InB3N3Sb [Pmm2] (P = 4 GPa) was studied in PBE+D3(BJ), where its longest In bond length in the first coordination shell equals 2.238 Å and its relative volume change equals -16.49 %.
InGa2P2As [Imm2] (uniaxial [100] strain of -1.6%) was studied in PBEsol, where its longest In bond length in the first coordination shell equals 2.580 Å and its average Poisson strain equals 0.379 %.
Ga3InSe4 [Cm] (uniaxial [100] strain of +0.75%) was studied in PBE+D3(BJ), where its longest In bond length in the first coordination shell equals 2.633 Å and its average Poisson strain equals -0.091 %.
InAlN2 [Pmn21] (at 4.5 GPa) was studied in PBE, where its longest In bond length in the first coordination shell equals 2.175 Å and its relative volume change equals -2.772 %.
Within PBE, In2AlPSb2 [C2/m] (at 6 GPa) is found to have a longest In bond length in the first coordination shell of 3.070 Å and a relative volume change of -12.86 %.
Within r2SCAN, Ga2In2SeTe3 [Fmm2] (biaxial ε∥ = -3%, (100) plane) is found to have a longest In bond length in the first coordination shell of 2.828 Å and an out-of-plane strain ε⊥ for the (100) orientation of 1.127 %.
In2Ga3Al3N8 [Cm] (+1.5% uniaxial strain along [001]) was studied in PBE, where its longest In bond length in the first coordination shell equals 2.162 Å and its average Poisson strain equals -0.389 %.
Al2In2AsPSb2 [Pmm2] (uniaxial [100] strain of -3%) was studied in PBE, where its longest In bond length in the first coordination shell equals 2.801 Å and its average Poisson strain equals 0.958 %.
Within PBEsol, Al5InP2As4 [Pmm2] (biaxial ε∥ = +2.4%, (010) plane) is found to have a longest In bond length in the first coordination shell of 2.624 Å and an out-of-plane strain ε⊥ for the (010) orientation of -1.425 %.
Within PBE, Al3In2CuO8 [Cm] (biaxial ε∥ = +0.8%, (001) plane) is found to have a longest In bond length in the first coordination shell of 2.325 Å and an out-of-plane strain ε⊥ for the (001) orientation of -0.848 %.
AlGaIn2O6 [Cm] (uniaxial [010] strain of -2%) was studied in PBEsol, where its longest In bond length in the first coordination shell equals 2.307 Å and its average Poisson strain equals 0.528 %.
Within r2SCAN, GaIn3 [Cmmm] is found to have a longest In bond length in the first coordination shell of 3.289 Å.
In8As5Sb3 [Pm] (biaxial ε∥ = +1.5%, (100) plane) was studied in PBE, where its longest In bond length in the first coordination shell equals 2.889 Å and its out-of-plane strain ε⊥ for the (100) orientation equals -0.989 %.
indium orthotantalate (InTaO4) [Cmmm] (biaxial ε∥ = -1%, (100) plane) was studied in PBE, where its longest In bond length in the first coordination shell equals 2.236 Å and its out-of-plane strain ε⊥ for the (100) orientation equals 0.389 %.
Ca2In2O5 [Ima2] (+0.5% biaxial strain in the (001) plane) was studied in PBE, where its longest In bond length in the first coordination shell equals 2.286 Å and its out-of-plane strain ε⊥ for the (001) orientation equals -0.349 %.
AlIn2Cu3O6 [C2/m] (uniaxial [001] strain of +3%) was studied in PBE, where its longest In bond length in the first coordination shell equals 2.225 Å and its average Poisson strain equals -1.246 %.
In3AlP2As2 [Cm] (+4.5% biaxial strain in the (100) plane) was studied in PBEsol, where its longest In bond length in the first coordination shell equals 2.695 Å and its out-of-plane strain ε⊥ for the (100) orientation equals -2.516 %.
Within PBEsol, InAl5As3P3 [P1] (uniaxial [100] strain of +2.4%) is found to have a longest In bond length in the first coordination shell of 2.622 Å and an average Poisson strain of -0.618 %.
Within PBEsol, In2PAs [Pm] (biaxial ε∥ = +1%, (001) plane) is found to have a longest In bond length in the first coordination shell of 2.644 Å and an out-of-plane strain ε⊥ for the (001) orientation of -0.635 %.
Al3In5P7As [Cm] (biaxial ε∥ = +3%, (001) plane) was studied in PBEsol, where its longest In bond length in the first coordination shell equals 2.621 Å and its out-of-plane strain ε⊥ for the (001) orientation equals -3.416 %.
In2GaP2As [Imm2] (-0.75% biaxial strain in the (001) plane) was studied in PBE, where its longest In bond length in the first coordination shell equals 2.634 Å and its out-of-plane strain ε⊥ for the (001) orientation equals 0.728 %.
In5P2As3 [Imm2] (biaxial ε∥ = +0.75%, (010) plane) was studied in r2SCAN, where its longest In bond length in the first coordination shell equals 2.649 Å and its out-of-plane strain ε⊥ for the (010) orientation equals -0.492 %.
Ba2InSbSe5 [Cmc21] (+1.5% uniaxial strain along [001]) was studied in PBEsol, where its longest In bond length in the first coordination shell equals 2.670 Å and its average Poisson strain equals -0.499 %.
Within PBEsol, Al3InAs4 [Cm] (uniaxial [001] strain of +2%) is found to have a longest In bond length in the first coordination shell of 2.627 Å and an average Poisson strain of -0.517 %.